First-principles data

[HSE] hexagonal GaN, Mn_Ga–N_i pair, charge -1, spin 2, about Cs symmetry, nucleus: Ga with 4 N at 1.89 to 1.96 Å, 3.21 Å from the atom with the most spin, mean of 2 alike (remark: the isotropic part lacks core polarization): gallium-69 hyperfine parameter along the principal axis of weakest coupling = 7.65 MHz, gallium-69 hyperfine parameter along the principal axis of second-strongest coupling = 8.51 MHz, ⁶⁹Ga A-tensor eigenvalue of largest magnitude = 9.55 MHz